DFT results

Within r2SCAN, F on O's site next to a vacancy of O in monoclinic ZrO2 (P21/c) (charge +1, on the O site with 4 Zr at 2.15 to 2.27 Å and the O site with 3 Zr at 2.05 to 2.16 Å) is found to have a Bader effective charge of an individual Zr atom at a distance of 3.0 Å from the defect center of 2.13 e, a Bader effective charge of an individual O atom at a distance of 3.0 Å from the defect center of -1.37 e, a Bader effective charge of an individual O atom at a distance of 3.2 Å from the defect center of -1.30 e, a Bader effective charge of an individual O atom at a distance of 3.4 Å from the defect center of -1.37 e, a Bader effective charge of an individual O atom at a distance of 3.5 Å from the defect center of -1.37 e and a Bader effective charge of an individual Zr atom at a distance of 3.5 Å from the defect center of 2.43 e.